crystal  space group  system  functional  surface energy [J/m2]
C15 LuRh2  -  (111) face, terminated by a half layer of Rh, with Lu beneath  r2SCAN meta-GGA  2.09
Fe2GaNi inverse Heusler alloy  -  (110) face, Fe2GaNi-terminated, with Fe2GaNi beneath  r2SCAN meta-GGA  1.96
Br4Os  #61  (011) face, Br-terminated, with Br, OsBr3 and OsBr3 beneath  r²SCAN+rVV10  0.17
In2Mg5  #72  (021) face, Mg-terminated, with Mg and MgIn2 beneath  r2SCAN meta-GGA  0.73